We ran PBEsol on Al₄CdAs₄Se (R3m) and found that its lowest zone-center optical phonon frequency (negative if imaginary) is 35.07 cm^-1, its average high-frequency dielectric constant is 9.240, its lattice thermal conductivity (κxx + κyy + κzz)/3 at room temperature is 12.32 W/m-K, its in-plane (⊥ c) lattice thermal conductivity at room temperature is 16.33 W/m-K, its average κL at room temperature (isotopically pure) is 12.41 W/m-K and its long-wavelength refractive index n∞ averaged over polarisation directions is 3.040. We ran PBEsol on YLi₂NaP₂ (P3̄m1) and found that its electron band mass is 0.41 mₑ. We ran PBEsol on RuTiHf₂N₄ (P2/m) (remark: without LO-TO splitting) and found that its highest optical phonon frequency at Γ is 579 cm^-1. We ran PBEsol on Si₇C (Amm2) (remark: doubtful) and found that its bulk resistivity at room temperature is 57.6 μΩ-cm. When Ga₄MgSr (P6̄m2) is calculated with PET-OMAD-S (machine-learned potential) (remark: without LO-TO splitting), the highest optical phonon frequency at Γ is 200 cm^-1. We ran PBEsol on GaSnAgF₆ (P312) and found that its lowest zone-center optical phonon frequency (negative if imaginary) is -33.10 cm^-1, its average high-frequency dielectric constant is 3.158, its long-wavelength refractive index n∞ averaged over polarisation directions is 1.777 and its refractive index difference ne − no is -0.018. When CdCuTeF (P4/nmm) is calculated with PBEsol, the electronic DOS in a window of about ±0.2 eV centered on the Fermi energy is 0.268 states/eV per atom, the elastic constant C11 is 104.9 GPa, the elastic constant C12 is 58.31 GPa, the elastic constant C13 is 49.33 GPa, the elastic constant C33 is 82.27 GPa and the elastic constant C44 is 6.65 GPa. We ran r²SCAN on NbW₂ (Cmcm) ((100) plane strained biaxially by +2.4%) and found that its mean atomic volume is 17.0 A^3/atom. When Ba2ScSbO6 (Fm-3m) is calculated with PBEsol, the mean atomic volume is 13.7 A^3/atom. When BiPd₄In₄Sb₃ (P4̄3m) is calculated with r²SCAN, the E_f is -0.37 eV atom⁻¹. When SnHgSr (P6₃mc) (+2% [0001] uniaxial strain) is calculated with r²SCAN+SOC, the calculated energy band gap is 0.00 eV. We ran PBEsol on Zn3Ga2Se6 (R3) (+2% uniaxial strain along [0001]) (remark: doubtful) and found that its average high-frequency dielectric constant is 7.622 and its long-wavelength refractive index n∞ averaged over polarisation directions is 2.761. When ordered Zr₀.₅Hf₀.₅N (Pmmn) is calculated with PBEsol, the bulk elastic modulus is 276 GPa. When MoYN₃ (Ama2) is calculated with M11-L, the electron band mass is 0.86 mₑ. When AlGa₃N₃As (Cm) is calculated with r²SCAN, the E_f is -0.54 eV atom⁻¹. We ran r²SCAN+D3(BJ) on VNb (Imma) and found that its calculated energy band gap is 0.00 eV.